DFT results

With ωB97X-D3(BJ), we obtain for the transition structure for NiH(SiH$_3$)(PF$_3$)$_3$ formation from Ni(PF$_3$)$_3$ and SiH$_4$ by gas-phase oxidative addition (triplet PES) a magnitude of the imaginary vibrational frequency of 186 1/cm, a sum of Hirshfeld atomic charges Σq over the fragment from reactant 1 of 0.16 e and an integrated spin density on the atoms of reactant 1 of 1.59.
Calculations on the gas-phase TS connecting the reactants HN(CH$_3$)$_2$ and cyclo[OSiH$_2$OSiH$_2$OSiH$_2$] with the product CH$_3$N(CH$_3$)SiH$_2$OSiH$_2$OSiH$_2$OH (singlet path; second reactant: a molecular model of a siloxane ring of three Si; surface modeled: silica) with ωB97X-D3(BJ) yield a magnitude of the imaginary vibrational frequency of 193 1/cm and a sum of Hirshfeld atomic charges Σq over the fragment from reactant 1 of 0.36 e.
Calculations on the gas-phase silylation TS for CrO$_2$Cl$_2$ + Si$_2$H$_6$ → CrO$_2$(SiH$_3$)Cl + SiH$_3$Cl (singlet reaction channel) with ωB97X-D3(BJ) yield a magnitude of the imaginary vibrational frequency of 245 1/cm, a d(Cr–Si) of the additional bond between the reactants of 2.81 Å, a Mayer bond order (MBO) of the additional Cr–Si bond linking the reactants of 0.32, a d(Cl–Si) of the additional bond between the reactants of 2.71 Å, a Mayer bond order (MBO) of the additional Cl–Si bond linking the reactants of 0.20 and a sum of Hirshfeld atomic charges Σq over the fragment from reactant 1 of -0.15 e.
With ωB97X-D3(BJ), we obtain for the transition state of the gas-phase oxidative addition Ir(acac)(CO)2 + Si2H6 → Ir(SiH3)2(acac)(CO)2 (singlet path; acac: acetylacetonate) a magnitude of the imaginary vibrational frequency of 235 1/cm and a sum of Hirshfeld atomic charges Σq over the fragment from reactant 1 of 0.15 e.
Calculations on the transition state of the gas-phase reaction Si(CH3)3(NHSi(CH3)3) + Si(OH)(OSiH3)3 → Si(OH)(CH3)3 + Si(CH3)3(NHSi(OSiH3)3) (singlet path; second reactant: a molecular model of a lone silanol; surface modeled: silica) with ωB97X-D3(BJ) yield a magnitude of the imaginary vibrational frequency of 81 1/cm and a sum of Hirshfeld atomic charges Σq over the fragment from reactant 1 of 0.15 e.
Calculations on the transition state of the gas-phase reaction HfCp2Cl2 + SiH(OSiH3)3 → Hf(Si(OSiH3)3)CpCl2 + CpH (singlet path; second reactant: a molecular model of a hydride; surface modeled: silica) with ωB97X-D3(BJ) yield a magnitude of the imaginary vibrational frequency of 211 1/cm, a d(Hf–H) of the additional bond between the reactants of 2.13 Å, a Mayer bond order (MBO) of the additional Hf–H bond linking the reactants of 0.12, a d(Cl–Si) of the additional bond between the reactants of 2.84 Å, a Mayer bond order (MBO) of the additional Cl–Si bond linking the reactants of 0.17 and a sum of Hirshfeld atomic charges Σq over the fragment from reactant 1 of 0.30 e.
With ωB97X-D3(BJ), we obtain for the gas-phase TS for protolytic formation of Nb(CH$_3$O)Cl$_4$ from NbCl$_5$ and CH$_3$OH with release of HCl (singlet reaction channel) a magnitude of the imaginary vibrational frequency of 758 1/cm and a sum of Hirshfeld atomic charges Σq over the fragment from reactant 1 of -0.03 e.
Calculations on the gas-phase TS for protolytic formation of Ta(OOH)F$_4$ from TaF$_5$ and H$_2$O$_2$ with release of HF (singlet reaction channel) with ωB97X-D3(BJ) yield a magnitude of the imaginary vibrational frequency of 337 1/cm and a sum of Hirshfeld atomic charges Σq over the fragment from reactant 1 of -0.04 e.
Calculations on the transition state of the gas-phase reaction HfCpCl3 + Si(NH2)3 → HfCpCl2 + SiCl(NH2)3 (doublet path; second reactant: a molecular model of a K centre, which is a threefold Si with an unpaired electron; surface modeled: silicon nitride) with ωB97X-D3(BJ) (remark: another of the model's groups binds in the highest saddle, which may lie too low) yield a magnitude of the imaginary vibrational frequency of 213 1/cm, a d(Hf–Si) of the additional bond between the reactants of 2.74 Å, a Mayer bond order (MBO) of the additional Hf–Si bond linking the reactants of 0.44, a d(Hf–N) of the additional bond between the reactants of 2.40 Å, a Mayer bond order (MBO) of the additional Hf–N bond linking the reactants of 0.43 and a sum of Hirshfeld atomic charges Σq over the fragment from reactant 1 of -0.26 e.
Calculations on the transition state of the gas-phase silylation MoF5 + Si2H6 → Mo(SiH3)F4 + SiH3F (doublet path) with ωB97X-D3(BJ) yield a magnitude of the imaginary vibrational frequency of 246 1/cm, a d(Mo–H) of the additional bond between the reactants of 1.85 Å, a Mayer bond order (MBO) of the additional Mo–H bond linking the reactants of 0.42, a d(Mo–Si) of the additional bond between the reactants of 3.04 Å, a Mayer bond order (MBO) of the additional Mo–Si bond linking the reactants of 0.22 and a sum of Hirshfeld atomic charges Σq over the fragment from reactant 1 of -0.36 e.
Calculations on the gas-phase TS for protolytic formation of IrF$_5$I from IrF$_6$ and HI with release of HF (quartet path, step 1 of 2) with ωB97X-D3(BJ) yield a magnitude of the imaginary vibrational frequency of 179 1/cm, a d(F–I) of the additional bond between the reactants of 2.40 Å, a Mayer bond order (MBO) of the additional F–I bond linking the reactants of 0.34, a sum of Hirshfeld atomic charges Σq over the fragment from reactant 1 of -0.57 e and an integrated spin density on the atoms of reactant 1 of 2.26.
Calculations on the transition state of the gas-phase reaction MoOF4 + SiH(OSiH3)3 → Mo(Si(OSiH3)3)(OH)F4 (singlet path; second reactant: a molecular model of a hydride; surface modeled: silica) with ωB97X-D3(BJ) yield a magnitude of the imaginary vibrational frequency of 1450 1/cm, a d(Mo–H) of the additional bond between the reactants of 1.85 Å, a Mayer bond order (MBO) of the additional Mo–H bond linking the reactants of 0.26 and a sum of Hirshfeld atomic charges Σq over the fragment from reactant 1 of -0.14 e.